hexagonal YSi2, +0.8% uniaxial strain parallel to [0001] / SOGGA / density of states N(E) averaged over approximately EF ± 0.2 eV 0.575 states/eV per atom / average Fermi velocity 7.007 10⁵ m/s / ΔE vs. the undeformed cell 0.565 meV per atom / uniaxial stress (tension positive) 1.014 GPa
HfAuCuIn (F-43m), on the lattice of HfPdCuIn / DFT-LDA / density of states N(E) averaged over approximately EF ± 0.2 eV 0.310 states/eV per atom / average Fermi velocity 7.378 10⁵ m/s
Ir1 La1 Rh1 (#74) / r2SCAN meta-GGA / density of states N(E) averaged over approximately EF ± 0.2 eV 0.496 states/eV per atom
B19 TiPd, biaxially strained by +2.4% in the (100) plane / HSE12 / density of states N(E) averaged over approximately EF ± 0.2 eV 0.660 states/eV per atom / average Fermi velocity 3.942 10⁵ m/s / ΔE vs. the undeformed cell 12.26 meV per atom / mean biaxial stress (tension positive) 5.054 GPa
Ag1 Co2 Hf1 (#123), at the lattice parameters of HfCo2Cu / r2SCAN+rVV10 / density of states N(E) averaged over approximately EF ± 0.2 eV 0.352 states/eV per atom / average Fermi velocity 3.446 10⁵ m/s / spin polarization around the Fermi energy -86.38 % / maximum local spin moment 0.689 μB
Ge1 Ir1 Pd1 (#186) / HSE06 hybrid DFT / density of states N(E) averaged over approximately EF ± 0.2 eV 0.309 states/eV per atom
Ag1 Cu1 Ti1 (#107) / LAK / density of states N(E) averaged over approximately EF ± 0.2 eV 0.367 states/eV per atom / average Fermi velocity 4.142 10⁵ m/s / spin polarization around the Fermi energy 34.64 % / maximum local spin moment 0.490 μB
Au1 Ge1 Y2 (#38) / r2SCAN meta-GGA / density of states N(E) averaged over approximately EF ± 0.2 eV 0.356 states/eV per atom / average Fermi velocity 4.088 10⁵ m/s
N2 Sc3 (#164), biaxially strained by +1.5% in the (0001) plane / WC / density of states N(E) averaged over approximately EF ± 0.2 eV 0.325 states/eV per atom
Hf1 Pd2 Ti1 W2 (#44) / HSE12s / density of states N(E) averaged over approximately EF ± 0.2 eV 0.602 states/eV per atom
O4 Ti1 W1 (#44) / optB86b-vdW / density of states N(E) averaged over approximately EF ± 0.2 eV 0.300 states/eV per atom
Ga1 N1 Ti2 (#194), at the lattice parameters of Ti2AlN / r2SCAN meta-GGA / density of states N(E) averaged over approximately EF ± 0.2 eV 0.401 states/eV per atom
Al5As2Sb3 (R-3m), -3% biaxial strain in the (11-20) plane / HSE06 hybrid DFT / density of states N(E) averaged over approximately EF ± 0.2 eV 0.340 states/eV per atom / mean biaxial stress (tension positive) -4.006 GPa
Ti1 W3 (#225) / DFT (PBEsol) (remark: doubtful) / density of states N(E) averaged over approximately EF ± 0.2 eV 0.773 states/eV per atom
Ag1 Al2 Co4 Cu1 (#65), biaxially strained by +1.5% in the (001) plane / r2SCAN meta-GGA / density of states N(E) averaged over approximately EF ± 0.2 eV 0.403 states/eV per atom / spin polarization around the Fermi energy -13.65 % / maximum local spin moment 1.651 μB / ΔE vs. the undeformed cell 4.663 meV per atom / mean biaxial stress (tension positive) 3.904 GPa
Co4 Mo1 Ti5 (#123), biaxially strained by -0.75% in the (110) plane / HSE06 hybrid DFT / density of states N(E) averaged over approximately EF ± 0.2 eV 0.660 states/eV per atom / ΔE vs. the undeformed cell 1.313 meV per atom / mean biaxial stress (tension positive) -2.295 GPa